Computed values

SiO2 on Si(001) (model 3), Si atom (bonded to 2 O at 1.64 to 1.65 Å and 2 Si at 2.32 to 2.35 Å; 0.6 Å from the defect's centre; 0.9 Å into the Si from the interface) at a regular Si-Si bond with added F (charge 0; spin moment 1 μB; 0.5 Å into the Si from the interface) in a stack
functional: HSE06 ΔSCF
remark: atoms' shifts narrowly missed their lab check; one small model of the interface; the mean of any spin-split line; the passivant doesn't stay bonded at the defect; the named bond stays whole, and another breaks; the frozen core made Si's shifts 12% too large in test molecules
core-level Si 2p binding-energy shift (relative to the mean line inside the Si without the defect): 1.80 eV